Computed values

With PBEsol, we obtain for Ir2SSeSn2 (space group Pc, No. 7) a m_e* of 2.07 m₀.

With EAM (force field), we obtain for FeNi5Pd2 (space group I4/mmm, No. 139) an elastic stiffness coefficient c44 of 87.18 GPa, a Hill-averaged Poisson ratio of 0.340, a longitudinal wave velocity of the polycrystalline aggregate of 4.761 km/s, an isotropic aggregate V_S of 2.344 km/s and a Debye temperature from elastic constants of 341.2 K.

Calculations on PSe2Sn2 (space group R-3m, No. 166) (+1.6% strain applied along the [11-20] axis) with HSE06+D3(BJ) yield a calculated energy gap of 0.00 eV.

Calculations on PdPt2Ta (space group Pmmn, No. 59) with vdW-DF yield a mean atomic volume of 16.3 Å³ per atom.

With HSE06, we obtain for HgMg4S5 (space group I-4) a calculated energy gap of 3.45 eV.

Calculations on BaO5Sr4 (space group I4/m, No. 87) with MACE-MPA-0 (machine-learned potential) (remark: without LO-TO splitting) yield a highest optical phonon frequency at Γ of 336 cm^-1.

Calculations on HInOSe (space group P2_1/m, No. 11) with r2SCAN yield a bulk modulus B_0 of 41 GPa.

Calculations on tin monosulfide (space group P4/nmm, No. 129) (optimized starting from the Cmca phase) with PET-OMat-S (machine-learned potential) (remark: doubtful: it includes the strain energy of another functional's geometry) yield a formation energy from the elements of -0.33 eV per atom. Experimentally, SnS (Pnma) has a formation enthalpy of -100 kJ/mol (298 K).